Computed values

Compound & System & Theory & Remark & Result \\
\hline
near-interface dangling-bond defect on a C atom bonded to three Si atoms, in SiO2 on the polar (0001)/(000-1) surfaces of 4H-SiC & 0.8 Å into the 4H-SiC from interface 2, the C face, (000-1), of 4H-SiC against SiO2, total charge +1, reaction: among the atoms of C-H + H in a bond of the channel, a step that breaks C-H and Si-H and forms C-H and C-Si & r2SCAN + transition-state theory with a kT/h prefactor & one path at one site in one model; a more direct path may be much lower; the reactants have a lower arrangement; the same calculation in HSE06 missed its lab check & log10 of the zero-point-corrected forward rate per second (at 125 °C) 6.2; log10 of the zero-point-corrected forward rate per second (at 400 °C) 9.2 \\
near-interface regular Si-Si bond in SiO2 on Si(001) & 0.2 Å into the amorphous SiO2 from interface 2, total charge 0, reaction: Si-Si + HF → Si-F + H-Si & r2SCAN + transition-state theory with a kT/h prefactor & one path at one site in one model; not checked against measurements & log10 of the zero-point-corrected forward rate per second (at 125 °C) 3.9; log10 of the zero-point-corrected forward rate per second (at 400 °C) 7.8; log10 of the zero-point-corrected reverse rate per second (at 125 °C) -12.6; log10 of the zero-point-corrected reverse rate per second (at 400 °C) -1.9 \\
O vacancy near the interface of SiO2 on Si0.75Ge0.25(001) strained to Si & 0.1 Å into the amorphous SiO2 from interface 1, total charge 0, reaction: Si-Si + H2 → Si-H + H-Si & HSE06 + transition-state theory with a kT/h prefactor & one path at one site in one model; not checked against measurements & log10 of the zero-point-corrected forward rate per second (at 125 °C) -14.0; log10 of the zero-point-corrected forward rate per second (at 400 °C) -2.7; log10 of the zero-point-corrected reverse rate per second (at 125 °C) -20.9; log10 of the zero-point-corrected reverse rate per second (at 400 °C) -6.9 \\
near-interface Si dangling bond (back bonds: 2 Si, 1 O) in a HfO2/SiO2/Si(001) stack & 0.5 Å into the Si from interface 4, the lower (001) face of Si against SiO2, total charge 0, reaction: Si-H + NH3 → Si-NH2 + H2 & HISS + transition-state theory with a kT/h prefactor & one path at one site in one model; the molecule starts bonded to another atom; not checked against measurements & log10 of the zero-point-corrected forward rate per second (at 125 °C) -21.1; log10 of the zero-point-corrected forward rate per second (at 400 °C) -7.0 \\